Computed values

Formula, System, Functional, Remark, "Coverage-averaged adsorption energy at 7.9/nm², per adsorbate, negative when stable [eV]"
surface-bound NH3 on the (111) facet of rhodium, A = 1.01 nm², optB88-vdW//rev-vdW-DF2, at best metastable in rev-vdW-DF2, -0.53